First-principles data

CrMoV2 (Fm-3m), +1.5% [110] uniaxial strain by PBEsol → volume 13.0 Å³/atom